monoclinic ZnGaInO4 (No. 10), V(O)-H(i) pair, ordered alloy structure by HSE06 => association energy (Fermi level at the conduction band minimum, energy released on pairing) 1.05 eV, association energy (neutral pair from neutral constituents, energy released on pairing) 1.05 eV
alpha-Al2O3 (No. 167), C(Al)-Cl(O) pair by HSE06 (remark: C_Al–Cl_O(-3) has rearranged away from the named sites; C_Al–Cl_O can rearrange into a lower defect; the host may rearrange around C_Al(-3)) => association energy (C(Al)^{3-} + Cl(O)^{+} + e⁻ → (C(Al)-Cl(O))^{3-}, energy released on pairing) 5.02 eV
4H-SiC (P63mc), C on Si's site next to interstitial N by HSE06 (remark: C_Si–N_i(+2) can rearrange into a lower defect; the host may rearrange around C_Si–N_i(+2); C_Si–N_i can rearrange into a lower defect; N_i can rearrange into a lower defect) => association energy (C(Si)^{0} + N(i)^{2+} → (C(Si)-N(i))^{2+}, energy released on pairing) 3.24 eV
diamond cubic Si (Fd-3m), B on Si's site next to interstitial Cu by r²SCAN => association energy (B(Si)^{-} + Cu(i)^{+} → (B(Si)-Cu(i))^{0}, energy released on pairing) 0.52 eV
monoclinic ZrHfO4 (No. 7), Sr(Hf)-Sr(Hf) pair, ordered alloy structure by HSE06 => association energy (Sr(Hf)^{2-} + Sr(Hf)^{0} → (Sr(Hf)-Sr(Hf))^{2-}, energy released on pairing) 0.28 eV
quartz (SiO2) (No. 154), S(O)-H(i) pair by HSE06 (remark: the host may rearrange around S_O–H_i(+2); S_O(+2) may not be converged; the host may rearrange around S_O(+2)) => association energy (Fermi level at the valence band maximum, energy released on pairing) -1.07 eV
monoclinic ZrO2 (P21/c), N on O's site next to a vacancy of O by HSE06 (remark: the host may rearrange around N_O–v_O(+7); N_O–v_O(+7) may not be converged) => association energy (Fermi level at the host's own trapped hole's level, energy released on pairing) -0.90 eV
monoclinic HfO2 (P21/c), La on Hf's site next to La on Hf's site by HSE06 => association energy (Fermi level in the middle of the gap, energy released on pairing) -0.07 eV, association energy (Fermi level at the conduction band minimum, energy released on pairing) -0.07 eV
rutile GeO2 (No. 136), N(O)-V(O) pair by PBE0 (remark: N_O–v_O(+4) may not be converged) => association energy (N(O)^{2+} + V(O)^{2+} → (N(O)-V(O))^{4+}, energy released on pairing) 0.19 eV
α-CaF2, V(F)-H(i) pair by HSE06 => association energy (V(F)^{+} + H(i)^{+} → (V(F)-H(i))^{2+}, energy released on pairing) -0.24 eV
β-Si3N4 (No. 176), Ge(Si)-O(N) pair by PBE0 (remark: the host may rearrange around O_N(-1)) => association energy (Ge(Si)^{0} + O(N)^{-} → (Ge(Si)-O(N))^{-}, energy released on pairing) 2.02 eV
ZB GaAs, O(As)-Te(As) pair by r²SCAN => association energy (O(As)^{+} + Te(As)^{+} → (O(As)-Te(As))^{2+}, energy released on pairing) -0.13 eV
zincite (ZnO), Cu(Zn)-Na(Zn) pair by HSE06 (remark: a level of Na_Zn may be missing) => association energy (Fermi level at the valence band maximum, energy released on pairing) 0.64 eV, association energy (Fermi level in the middle of the gap, energy released on pairing) 0.14 eV, association energy (Fermi level at the conduction band minimum, energy released on pairing) 0.14 eV, association energy (neutral pair from neutral constituents, energy released on pairing) 0.84 eV
bixbyite In2O3, Sn(In)-Sn(In) pair by PBE0 => association energy (Sn(In)^{+} + Sn(In)^{+} → (Sn(In)-Sn(In))^{2+}, energy released on pairing) -0.42 eV
wurtzite AlN, O(N)-H(i) pair by HSE06 => association energy (Fermi level at the valence band maximum, energy released on pairing) -0.60 eV, association energy (Fermi level in the middle of the gap, energy released on pairing) 0.13 eV, association energy (Fermi level at the conduction band minimum, energy released on pairing) 0.08 eV, association energy (neutral pair from neutral constituents, energy released on pairing) 3.91 eV
cubic Sc2O3 (No. 206), V(O)-H(i) pair by HSE06 (remark: the atom fills the vacancy) => association energy (Fermi level in the middle of the gap, energy released on pairing) 0.97 eV, association energy (neutral pair from neutral constituents, energy released on pairing) 3.21 eV
tungstenite (WS2) (No. 194), Cl(S)-Mo(W) pair by HSE06 => association energy (Cl(S)^{+} + Mo(W)^{0} → (Cl(S)-Mo(W))^{+}, energy released on pairing) 0.06 eV, association energy (Cl(S)^{0} + Mo(W)^{0} → (Cl(S)-Mo(W))^{0}, energy released on pairing) 0.35 eV
monoclinic Ga2O3, Li(Ga)-Zn(Ga) pair by HSE06 => association energy (Fermi level in the middle of the gap, energy released on pairing) -0.61 eV, association energy (Fermi level at the conduction band minimum, energy released on pairing) -0.81 eV, association energy (neutral pair from neutral constituents, energy released on pairing) 1.01 eV
zinc-blende InP (No. 216), P(In)-Sn(In) pair by HSE06 => association energy (P(In)^{2+} + Sn(In)^{+} → (P(In)-Sn(In))^{3+}, energy released on pairing) -0.58 eV, association energy (P(In)^{+} + Sn(In)^{+} → (P(In)-Sn(In))^{2+}, energy released on pairing) -0.13 eV, association energy (P(In)^{0} + Sn(In)^{+} → (P(In)-Sn(In))^{+}, energy released on pairing) 0.28 eV
h-BN (P63/mmc), C on B's site next to C on B's site by PBE0 => association energy (C(B)^{+} + C(B)^{+} → (C(B)-C(B))^{2+}, energy released on pairing) -1.48 eV, association energy (C(B)^{0} + C(B)^{+} → (C(B)-C(B))^{+}, energy released on pairing) 0.08 eV, association energy (C(B)^{0} + C(B)^{0} → (C(B)-C(B))^{0}, energy released on pairing) -0.11 eV, association energy (C(B)^{-} + C(B)^{0} → (C(B)-C(B))^{-}, energy released on pairing) 0.04 eV
zircon (ZrSiO4), P(Si)-P(Si) pair by HSE06 => association energy (Fermi level at the valence band maximum, energy released on pairing) -0.24 eV, association energy (Fermi level in the middle of the gap, energy released on pairing) -0.24 eV, association energy (neutral pair from neutral constituents, energy released on pairing) 0.95 eV
hexagonal La2O3 (No. 164), Si(La)-V(La) pair by HSE06 (remark: Si_La–v_La can rearrange into a lower defect) => association energy (Fermi level in the middle of the gap, energy released on pairing) 0.71 eV
anatase (TiO2), N(O)-Y(Ti) pair by HSE06 (remark: N_O–Y_Ti(+4) has rearranged away from the named sites; N_O–Y_Ti(+4) may not be converged; the host may rearrange around N_O–Y_Ti(+4)) => association energy (N(O)^{5+} + Y(Ti)^{-} → (N(O)-Y(Ti))^{4+}, energy released on pairing) 0.36 eV
zinc-blende SiGe (F-43m), Ga on Si's site next to interstitial F, an ordered alloy by HSE06 (remark: Ga_Si–F_i(0) can rearrange into a lower defect; Ga_Si–F_i can rearrange into a lower defect; F_i(+1) can rearrange into a lower defect; F_i can rearrange into a lower defect) => association energy (Fermi level at the valence band maximum, energy released on pairing) 0.43 eV
wurtzite GaN (P63mc), As on N's site next to interstitial Ga by HSE06 => association energy (As(N)^{0} + Ga(i)^{3+} → (As(N)-Ga(i))^{3+}, energy released on pairing) 0.72 eV, association energy (As(N)^{0} + Ga(i)^{+} → (As(N)-Ga(i))^{+}, energy released on pairing) 0.72 eV
tetragonal rutile SnO2, Ga(Sn)-H(i) pair by HSE06 => association energy (Ga(Sn)^{0} + H(i)^{+} → (Ga(Sn)-H(i))^{+}, energy released on pairing) 0.38 eV, association energy (Ga(Sn)^{-} + H(i)^{+} → (Ga(Sn)-H(i))^{0}, energy released on pairing) 0.80 eV